Task: estimate the v2-sregTM result for the Mn_Al defect in MoSi2-type AlAu2 (1 of 9 replaced).
Answer: mean density of states in a window of roughly ±0.4 eV centred on EF 0.252 states/eV per atom, spin polarization near the Fermi level 3.19 %, net spin magnetic moment per cell 3.945 μ_B and largest single-site spin moment (m_max) 3.845 μ_B